First-principles data

At the r2SCAN level, a nearest-neighbor H$_{\mathrm{i}}$–Be$_{\mathrm{Al}}$ pair in zinc-blende AlAs (charge 0, C3v symmetry, atom: the defect's H, with 1 As and 1 Be as neighbours) shows a bond angle As-H-Be of 179 degrees.